Calculated properties

r2SCAN+rVV10 gives the etch step *TiF2 + HF(g) → *TiF2-F + H (on 1 F) (HF splitting its H-F bond) on fluorinated anatase TiO2(101), with 5.2 terminal F and 5.2 bridging F per nm² (1.16 nm² slab model) (remark: charges from the smooth valence density) a Bader charge of the reacting O atom at the transition state of -1.16 e, a Bader charge of the reacting Ti atom at the transition state of 2.41 e, a Bader charge of the reacting F atom at the transition state of -0.71 e and a Bader charge of the reacting H atom at the transition state of 0.74 e.
r2SCAN+rVV10 predicts that the etch step *HfCl3 + HF(g) → *HfCl3-F + H (on 1 O) (HF splitting its H-F bond) on monoclinic HfO<sub>2</sub>(-111) chlorinated to 2.3 terminal and 6.9 bridging Cl per square nanometre (A = 1.31 nm² per surface cell) (remark: includes the strain of a crowded layer) has a Bader charge of the reacting O atom at the transition state of -1.35 e, a Bader charge of the reacting Hf atom at the transition state of 2.67 e, a Bader charge of the reacting F atom at the transition state of -0.73 e and a Bader charge of the reacting H atom at the transition state of 0.67 e.
r2SCAN+rVV10 predicts that the etch step (*O)3Si(CH3) + HF(g) → (*O)2SiF(CH3) + *OH (HF breaking the Si-O back bond) on amorphous SiO<sub>2</sub> surface bearing 4.1 Si-CH<sub>3</sub> groups per square nanometer (initial d(Si-O) = 1.61, 1.64, 1.66 Å and d(Si-C) = 1.84 Å at the reacting Si, 1.66 Å bond broken, cell area 1.45 nm²) (remark: one patch of a glass that a learned potential made; one site of one small amorphous model; charges from the smooth valence density) has a Bader charge of the reacting O atom at the transition state of -1.57 e, a Bader charge of the reacting Si atom at the transition state of 3.11 e, a Bader charge of the reacting F atom at the transition state of -0.81 e and a Bader charge of the reacting H atom at the transition state of 0.70 e.
r2SCAN+rVV10 gives the reaction O-H* + HfCpCl3 → O-HfCl3* + CpH (HfCpCl3 = trichloro(cyclopentadienyl)hafnium) on hydroxylated monoclinic ZrO<sub>2</sub>(-111) with 4.5 bridging OH nm⁻² (slab cell with a surface area of 1.33 nm²) a Bader charge of the reacting O atom at the transition state of -1.24 e, a Bader charge of the reacting H atom at the transition state of 0.40 e and a Bader charge of the reacting Hf atom at the transition state of 2.53 e.
r2SCAN+rVV10 gives the reaction O-H* + MoF6 → O-MoF5* + HF at a full inhibitor layer of ethanol (bound by EtOH + OH* → C2H5O* + H2O; 5.4 per nm²), less one molecule per cell, on a-Al<sub>2</sub>O<sub>3</sub> slab with 7.2 surface OH per nm² (slab cell with a surface area of 1.11 nm²) (remark: one patch of a glass that a learned potential made; the slab has a lower form) a Bader charge of the reacting O atom at the transition state of -1.36 e, a Bader charge of the reacting H atom at the transition state of 0.67 e, a Bader charge of the reacting Mo atom at the transition state of 3.08 e and a Bader charge of the reacting F atom at the transition state of -0.71 e.
r2SCAN+rVV10 predicts that the reaction [C7H5O2]* + Ru(tmm)(CO)3 → [C7H5O2]Ru(tmm)(CO)2* + CO (Ru(tmm)(CO)3 = tricarbonyl(trimethylenemethane)ruthenium) at a full inhibitor layer of benzoic acid (bound by PhCOOH + NH2* → C7H5O2* + NH3; 4.3 per nm²), less one molecule per cell, on NH<sub>2</sub>/NH-terminated amorphous Si<sub>3</sub>N<sub>4</sub> (4.3 NH<sub>2</sub>/nm², 4.3 NH/nm²) (slab cell with a surface area of 1.16 nm²) (remark: one patch of a glass that a learned potential made; the slab has a lower form) has a Bader charge of the reacting O atom at the transition state of -1.21 e, a Bader charge of the reacting Ru atom at the transition state of 0.89 e and a Bader charge of the reacting C atom at the transition state of 1.14 e.
r2SCAN+rVV10 gives the reaction O-H* + MoO2Cl2 → O-MoO2Cl* + HCl at a full inhibitor layer of (dimethylamino)trimethylsilane (bound by SiMe3(NMe2) + H* → SiC3H9* + C2H7N; 2.5 per nm²) on a-Si<sub>2</sub>N<sub>2</sub>O with mixed termination (1.7 NH<sub>2</sub> + 3.4 OH + 3.4 NH per nm²) (slab cell with a surface area of 1.18 nm²) (remark: one patch of a glass that a learned potential made; the slab has a lower form) a Bader charge of the reacting O atom at the transition state of -1.40 e, a Bader charge of the reacting H atom at the transition state of 0.49 e, a Bader charge of the reacting Mo atom at the transition state of 2.56 e and a Bader charge of the reacting Cl atom at the transition state of -0.54 e.
r2SCAN+rVV10 predicts that the reaction RuO4 → RuO3* + O* at a full inhibitor layer of HCOOH (bound by HCOOH → CHO2* + ½ H2; 7.6 per nm²) on pristine Ru(0001) (slab cell with a surface area of 1.57 nm²) (remark: other bonds change too) has a Bader charge of the reacting O atom at the transition state of -0.93 e.
r2SCAN+rVV10 predicts that the reaction [CH3O3S]* + Mo(CO)6 → [CH3O3S]Mo(CO)5* + CO at a full inhibitor layer of methanesulfonic acid (bound by MeSO3H → CH3SO3* + ½ H2; 5.9 per nm²) on pristine Mo(110) (slab cell with a surface area of 1.54 nm²) has a Bader charge of the reacting O atom at the transition state of -1.41 e, a Bader charge of the reacting Mo atom at the transition state of 1.44 e and a Bader charge of the reacting C atom at the transition state of 1.17 e.
r2SCAN+rVV10 gives the reaction O-H* + MoO2Cl2 → O-MoO2Cl* + HCl (first ligand exchange) on hydroxylated β-Ga<sub>2</sub>O<sub>3</sub>(010) surface (5.8 terminal OH nm⁻², 5.8 bridging OH nm⁻²) (lateral cell area of 1.37 nm²) a Bader charge of the reacting O atom at the transition state of -1.19 e, a Bader charge of the reacting H atom at the transition state of 0.55 e, a Bader charge of the reacting Mo atom at the transition state of 2.60 e and a Bader charge of the reacting Cl atom at the transition state of -0.66 e.
r2SCAN+rVV10 predicts that the reaction OH* + EtSH → SEt* + H2O (surface group's replacement) on hydroxylated bixbyite Y2O3(111), with 3.1 bridging OH per nm² (1.94 nm² cell) (remark: the saddle may be that of another motion) has a Bader charge of the reacting O atom at the transition state of -1.33 e, a Bader charge of the reacting S atom at the transition state of -0.09 e and a Bader charge of the reacting H atom at the transition state of 0.02 e.
r2SCAN+rVV10 predicts that the reaction OH* + BuSH → SBu* + H2O (BuSH = butanethiol) on OH-terminated wz-CoO(0001), 5.7 bridge-bonded OH per nm², a model for cobalt's native oxide (slab cell with a surface area of 1.40 nm²) has a Bader charge of the reacting O atom at the transition state of -1.22 e, a Bader charge of the reacting S atom at the transition state of -0.17 e and a Bader charge of the reacting H atom at the transition state of 0.16 e.